Computed values

According to DD-PBE0 on HSE06 geometries, Sn_Hf-Ti_Hf in m-HfO2 (charge -1, spin 1/2, about C1 symmetry, nucleus: O with 1 Ti at 2.02 Å and 2 Hf at 2.03 to 2.09 Å, 2.02 Å from the atom with the most spin) has an isotropic ¹⁷O hyperfine coupling a of 4.51 MHz, an axial ¹⁷O hyperfine coupling b (A∥ = a + 2b) of -1.84 MHz, a quadrupole coupling eQVzz/h of ¹⁷O of -1.08 MHz and a net spin on the atom (in its Voronoi cell) of 0.010 electrons. At the hybrid DFT (HSE06) level, Cl on O's site next to interstitial H in monoclinic ZrO2 (space group P21/c) (charge +1, spin 1/2, on the O site with 3 Zr at a mean 2.09 Å, about C1 symmetry, nucleus: O with 1 H at 0.97 Å and 3 Zr at 2.21 to 2.27 Å, 2.27 Å from the atom with the most spin) (remark: this charge is never the stable one) shows an isotropic ¹⁷O hyperfine coupling a of 2.09 MHz, an axial ¹⁷O hyperfine coupling b (A∥ = a + 2b) of -2.05 MHz, a quadrupole coupling eQVzz/h of ¹⁷O of -5.61 MHz, a field-gradient asymmetry η of 0.34, a net spin on the atom (in its Voronoi cell) of 0.023 electrons and a net p spin on the atom (in its PAW sphere) of 0.002 electrons.